Calculated properties

| compound | symmetry | functional | result |
|---|---|---|---|
| Y3Ag2In9 | Immm | r2SCAN meta-GGA | interband part of Im ε(ω) at a photon energy of 3 eV 17; interband part of Im ε(ω) at a photon energy of 5 eV 5.0 |
| KTl2PrI6 | R3 | r2SCAN+rVV10 | average electron effective mass 3.20 mₑ |